GGA-PBEsol predicts that ordered In<sub>0.25</sub>Ga<sub>0.5</sub>Al<sub>0.25</sub>Sb (C2/m, no. 12) has an electronic DOS in a window of about ±0.2 eV centered on the Fermi energy of 0.524 states/eV per atom.

r2SCAN meta-GGA gives monoclinic Ga<sub>2</sub>O<sub>3</sub> (under biaxial strain of -1% in the (001) plane) a min. optical phonon freq. at Γ (imag. as negative) of 111.6 1/cm, a one-third of the trace of the high-frequency dielectric tensor of 3.761 and an orientationally averaged refractive index in the long-wavelength limit of 1.939. Experimentally, unstrained Ga2O3 (C2/m) has an electronic permittivity of 3.7 (from n squared). Experimentally, unstrained Ga2O3 (β, C2/m) has a refractive index of 1.95 (at 589 nm).